Simulation summary

HSE06+BSE run on CdGaN3Si (Cc, #9) finished: median optical excitation energy = 7.535 eV
HSE06 run on Li2NbVS4 (P-6m2) finished: conduction-band effective mass = 0.53 mₑ
PBEsol run on InN6Y5 (P2/m, #10) finished: conduction-band effective mass = 0.22 mₑ
PBEsol run on Al4GaN2P3 (R3m, #160), biaxially strained by -1.6% in the (10-10) plane finished: strain energy per atom = 5.499 meV/atom, average in-plane normal stress (+ tensile, − compressive) = -3.441 GPa
PBEsol run on Ir5CoNi2 (I4/mmm) finished: unit cell dimension a = 5.285 angstrom, unit cell dimension c = 7.384 angstrom, theoretical density = 18.31 g/cc, mean nearest-neighbour distance = 2.627 angstrom
r²SCAN-L run on L12 Cu3Ag (Pm-3m) finished: formation energy = 0.10 eV per atom
r²SCAN run on Ca3Nb2O8 (R-3m, #166) finished: conduction-band effective mass = 0.48 mₑ
HSE06 run on AlCuSSe (Cc, #9), P1-ordered, unlike-pair fraction 67% finished: theoretical density = 4.144 g/cc, mean nearest-neighbour distance = 2.311 angstrom